Computed values

rev-vdW-DF2 gives the band of the bend of OH bonded to two Hf (mixed with the Hf-O stretch of OH bonded to two Hf; the 5th highest in wavenumber of 5 such; one mode per cell) at the reacting site after the step (O)2HfCl2* + H2O → (O)2HfCl(OH)* + HCl (earlier: HfCl4 binds at O-H and loses Cl as HCl, then the grafted group loses Cl as HCl to another O-H) on hydroxylated (1̄11) face of monoclinic-phase HfO₂ with singly coordinated OH at 2.3 nm⁻² and bridging OH at 2.3 nm⁻² (simulation cell of 1.3 nm²) (remark: not checked against measurements; the product may have lower forms) an absolute IR intensity A per cell (E-field perpendicular to the surface) of 63 km/mol.
transition-state theory on ωB97M-V//r2SCAN+rVV10 gives B2H6 adsorbed on NH₂/OH/NH-terminated amorphous Si₂N₂O (1.7, 3.4 and 3.4 groups/nm², respectively) (1.18 nm² slab cell, gas phase at 10 Pa) (remark: not checked against measurements; one patch of a glass that a learned potential made; the slab has a lower form) a log₁₀ of the equilibrium fractional surface coverage of the undissociated molecule at 250 °C, reactions excluded of -7.3.
r2SCAN+rVV10 predicts that wurtzite Al₀.₆₇Sc₀.₃₃N alloyed with Ca at 8.33% of the metal sites and O at 8.33% of the non-metal sites (zero external stress, random alloy modelled by one Al₂₈Sc₁₆Ca₄N₄₄O₄ SQS) has a longitudinal acoustic velocity along c (open circuit) of 8.60 km/s.
DFT (r2SCAN) predicts that an N vacancy with added O near the interface of pseudomorphic Al0.25Ga0.75N on GaN(0001) (1.6 Å into the GaN from interface 1, the Ga face, (0001), of GaN against Al0.25Ga0.75N) (remark: one site in one model; not checked against measurements) has a binding energy of O relative to a free O atom (positive if bound), charge state +1 before and after binding of 8.19 eV, an O BE w.r.t. isolated atom (Fermi level at GaN VB maximum, positive = bound) of 8.19 eV, an E_bind(O) (isolated-atom reference, exothermic positive, EF at midgap of GaN) of 8.19 eV and an energy released on binding a free O atom with the Fermi level at the bottom of the GaN conduction band of 8.19 eV.